Computed values

At the r2SCAN level, a Zn atom (with a share of the trapped electrons; neighbours O at 2.01 and 2.12 Å; nearest metal Zn at 2.44 Å; 1.78 Å from the defect) at an O vacancy (charge 0; the missing O was bonded to 1 Ga and 2 Zn; nearest metals Zn at 1.8 Å, Zn at 2.4 Å, Ga at 3.5 Å, Zn at 3.6 Å and Zn at 3.6 Å) in am-InGaZnO$_4$ (remark: a learned potential made the glass; it may ionize in a larger cell; includes a lasting rearrangement of the glass) shows a gain of s electrons in the atom's sphere (relative to the same atom without the defect) of 0.20. According to r2SCAN, a Ga atom (with a share of the trapped electrons; neighbours O at 1.85, 1.87 and 1.95 Å; nearest metal In at 2.56 Å; 1.63 Å from the defect) at an O vacancy (charge 0; the missing O was bonded to 1 In, 2 Ga and 1 Zn; nearest metals Ga at 1.6 Å, In at 1.7 Å, Ga at 2.1 Å, Zn at 2.5 Å and Zn at 3.6 Å) in amorphous phase of In-Ga-Zn-O with 1:2:1 cation stoichiometry (remark: a learned potential made the glass) has a gain of s electrons in the atom's sphere (relative to the same atom without the defect) of 0.09. At the r2SCAN level, a Ga atom (with a share of the trapped electrons; neighbours O at 1.84, 1.88 and 1.91 Å; nearest metal In at 2.86 Å; 1.61 Å from the defect) at an O vacancy holding one H (charge -1; as H on metal; the missing O was bonded to 3 In; nearest metals Ga at 1.6 Å, In at 2.1 Å, In at 2.1 Å, In at 2.2 Å and In at 3.9 Å) in amorphous phase of In-Ga-Zn-O with 10:1:1 cation stoichiometry (remark: a learned potential made the glass; it may ionize in a larger cell; metals trap two of the electrons, and in HSE06 such forms are almost never as stable as charge +1) shows a gain of s electrons in the atom's sphere (relative to the same atom without the defect) of 0.07. At the r2SCAN level, a Zn atom (with a share of the trapped electrons; neighbours O at 1.96, 2.00 and 2.04 Å; nearest metal Ga at 2.46 Å; 1.52 Å from the defect) at an O vacancy (charge 0; the missing O was bonded to 1 In, 1 Ga and 2 Zn; nearest metals Ga at 1.5 Å, Zn at 1.5 Å, Zn at 2.3 Å, In at 2.7 Å and Ga at 3.4 Å) in amorphous phase of In-Ga-Zn-O with 1:3:2 cation stoichiometry (remark: a learned potential made the glass) shows a gain of s electrons in the atom's sphere (relative to the same atom without the defect) of 0.05. At the r2SCAN level, an In atom (with a share of the trapped electrons; neighbours O at 2.15, 2.20 and 2.36 Å; nearest metal Ga at 2.71 Å; 1.49 Å from the defect) at an O vacancy (charge 0; the missing O was bonded to 1 In and 2 Ga; nearest metals In at 1.5 Å, Ga at 1.7 Å, Ga at 2.8 Å, Zn at 3.2 Å and Zn at 3.3 Å) in amorphous phase of In-Ga-Zn-O with 2:1:1 cation stoichiometry (remark: a learned potential made the glass) shows a gain of s electrons in the atom's sphere (relative to the same atom without the defect) of 0.18. According to r2SCAN, a Ga atom (with a share of the trapped electrons; neighbours O at 1.86, 1.89 and 1.90 Å; nearest metal In at 2.69 Å; 1.5 Å from the defect) at an O vacancy (charge 0; the missing O was bonded to 1 In, 1 Ga and 1 Zn; nearest metals Ga at 1.5 Å, In at 1.7 Å, Zn at 2.3 Å, In at 3.2 Å and Zn at 3.4 Å) in amorphous phase of In-Ga-Zn-O with 4:2:3 cation stoichiometry (remark: a learned potential made the glass) has a gain of s electrons in the atom's sphere (relative to the same atom without the defect) of 0.07. At the r2SCAN level, an In atom (with a share of the trapped electrons; neighbours O at 2.09, 2.11, 2.11 and 2.13 Å; nearest metal In at 2.83 Å; 2.08 Å from the defect) at an O vacancy holding one H (charge -1; as H on metal; the missing O was bonded to 2 In and 1 Ga; nearest metals In at 1.8 Å, In at 2.1 Å, Ga at 2.1 Å, In at 3.7 Å and Ga at 3.7 Å) in amorphous InGaO_x (In/Ga = 1/1) (remark: a learned potential made the glass; metals trap two of the electrons, and in HSE06 such forms are almost never as stable as charge +1) shows a gain of s electrons in the atom's sphere (relative to the same atom without the defect) of 0.05. According to r2SCAN, a Zn atom (with a share of the trapped electrons; neighbours O at 1.89, 2.01 and 2.03 Å; nearest metal In at 2.64 Å; 3.81 Å from the defect) at interstitial H (charge -1; as a hydroxyl; nearest metals Ga at 2.4 Å, Ga at 2.5 Å, In at 2.6 Å, Zn at 3.0 Å and In at 3.1 Å) in amorphous phase of In-Ga-Zn-O with 5:1:3 cation stoichiometry (remark: a learned potential made the glass; it may ionize in a larger cell; metals trap two of the electrons, and in HSE06 such forms are almost never as stable as charge +1; includes a lasting rearrangement of the glass) has a gain of s electrons in the atom's sphere (relative to the same atom without the defect) of 0.05. At the r2SCAN level, a Ga atom (with a share of the trapped electrons; neighbours O at 1.84, 1.89 and 1.96 Å; nearest metal Zn at 2.35 Å; 3.86 Å from the defect) at interstitial H (charge -1; as a hydroxyl; nearest metals Zn at 2.4 Å, Zn at 2.4 Å, Zn at 2.4 Å, Ga at 2.9 Å and Zn at 2.9 Å) in amorphous GaZnO_x (Ga/Zn = 1/5) (remark: a learned potential made the glass; metals trap two of the electrons, and in HSE06 such forms are almost never as stable as charge +1) shows a gain of s electrons in the atom's sphere (relative to the same atom without the defect) of 0.10. According to r2SCAN, an In atom (with a share of the trapped electrons; neighbours O at 2.16, 2.20, 2.27, 2.36 and 2.44 Å; nearest metal Zn at 3.07 Å; 1.9 Å from the defect) at an O vacancy (charge 0; the missing O was bonded to 2 In and 1 Zn; nearest metals Zn at 1.6 Å, In at 1.9 Å, In at 2.3 Å, Zn at 2.7 Å and Zn at 3.1 Å) in amorphous InZnO_x (In/Zn = 1/3) (remark: a learned potential made the glass; it may ionize in a larger cell) has a gain of s electrons in the atom's sphere (relative to the same atom without the defect) of 0.10. According to r2SCAN, a Ga atom (with a share of the trapped electrons; neighbours O at 1.88, 1.90 and 1.97 Å; nearest metal Zn at 2.39 Å; 3.44 Å from the defect) at an O vacancy holding one H (charge -1; as H on metal; the missing O was bonded to 2 Ga and 2 Zn; nearest metals Ga at 1.8 Å, Zn at 2.6 Å, Zn at 2.8 Å, Zn at 3.3 Å and Zn at 3.4 Å) in amorphous GaZnO_x (Ga/Zn = 1/2) (remark: a learned potential made the glass; metals trap two of the electrons, and in HSE06 such forms are almost never as stable as charge +1; includes a lasting rearrangement of the glass) has a gain of s electrons in the atom's sphere (relative to the same atom without the defect) of 0.13. According to r2SCAN, an In atom (with a share of the trapped electrons; neighbours O at 2.13, 2.19, 2.28 and 2.61 Å; nearest metal In at 3.04 Å; 1.51 Å from the defect) at an O vacancy (charge 0; the missing O was bonded to 3 In; nearest metals In at 1.5 Å, In at 1.8 Å, In at 3.0 Å, In at 3.6 Å and In at 3.7 Å) in amorphous In2O3 (remark: a learned potential made the glass) has a gain of s electrons in the atom's sphere (relative to the same atom without the defect) of 0.14.